1. PtNi₅ in Cmmm, orthorhombic, -2% strain applied along the [001] axis: DFT-PBE a-axis lattice constant 3.643 Å, b-axis lattice constant 10.88 Å, length of lattice vector c 3.545 Å, density 11.55 g/cc, mean NN distance 2.494 Å, shortest Ni–neighbor distance in the first coordination shell 2.470 Å
2. Y₃Sc₂In₃N₈ in Pm, monoclinic: DFT-PBE a-axis lattice constant 6.390 Å, b-axis lattice constant 3.685 Å, length of lattice vector c 11.16 Å, density 5.136 g/cc, mean NN distance 2.173 Å, β angle of the conventional unit cell 90.11 °
3. HfZrTi₂N₄ in R3m, rhombohedral, (0001) biaxial strain, ε = +1%: DFT-PBE a-axis lattice constant 3.159 Å, length of lattice vector c 30.31 Å, density 8.015 g/cc, mean NN distance 2.202 Å, shortest Zr–neighbor distance in the first coordination shell 2.268 Å, longest center-to-vertex distance in the Zr coordination polyhedron 2.301 Å
4. Mo₄SSe₇ in P3m1, trigonal: r²SCAN+D3(BJ) a-axis lattice constant 3.285 Å, length of lattice vector c 25.84 Å, density 6.662 g/cc, mean NN distance 2.506 Å
5. Mg₂Cr₂Zr₂O₉ in P3̄c1, trigonal: PBE+U a-axis lattice constant 5.247 Å, length of lattice vector c 14.22 Å
6. CV2 in P-3m1: DFT-PBEsol a-axis lattice constant 2.861 Å, length of lattice vector c 4.481 Å, density 5.954 g/cc, mean NN distance 2.006 Å [lab value: a = 2.906, c = 4.597 Å (Mo2C type, pseudohexagonal), density = 5.75 g/cm³ (Mo2C type, x-ray)]
7. CsRbSnI₆ in F4̄3m, cubic, +0.75% strain applied along the [111] axis: DFT-PBEsol a-axis lattice constant 11.53 Å, density 4.764 g/cc, mean NN distance 3.135 Å, shortest I–neighbor distance in the first coordination shell 2.870 Å, longest center-to-vertex distance in the I coordination polyhedron 2.870 Å, mean strain normal to the load axis -0.165 %
8. Mg₂Sc₂AlGaO₈ in Pm, monoclinic: DFT (LDA) a-axis lattice constant 5.614 Å, b-axis lattice constant 3.240 Å, length of lattice vector c 8.445 Å, density 4.026 g/cc, mean NN distance 1.926 Å, β angle of the conventional unit cell 102.8 °
9. Ag₂H₂PCl in Amm2, orthorhombic: PBE+D3(BJ) a-axis lattice constant 3.553 Å, b-axis lattice constant 4.095 Å, length of lattice vector c 12.48 Å, density 5.199 g/cc, mean NN distance 1.991 Å, shortest Ag–neighbor distance in the first coordination shell 2.047 Å
10. Ga₅AlP₃As₃ in Pmm2, orthorhombic, +2% strain applied along the [001] axis: DFT-PBEsol a-axis lattice constant 3.904 Å, b-axis lattice constant 3.904 Å, length of lattice vector c 16.97 Å, density 4.452 g/cc, mean NN distance 2.405 Å, shortest Ga–neighbor distance in the first coordination shell 2.378 Å
11. SiGe3 in P3m1, +0.75% biaxial strain in the (0001) plane: DFT (LDA) a-axis lattice constant 3.950 Å, length of lattice vector c 12.84 Å, density 4.708 g/cc, mean NN distance 2.405 Å, shortest Ge–neighbor distance in the first coordination shell 2.373 Å, longest center-to-vertex distance in the Ge coordination polyhedron 2.446 Å
12. monoclinic indium monoselenide in C2/m, monoclinic, +0.75% strain applied along the [010] axis: PBE+D3(BJ) a-axis lattice constant 11.88 Å, b-axis lattice constant 4.171 Å, length of lattice vector c 4.475 Å, density 6.202 g/cc, mean NN distance 2.687 Å, shortest Se–neighbor distance in the first coordination shell 2.687 Å [lab value: unstrained InSe (rhombohedral, R3m): density = 5.59 g/cm³]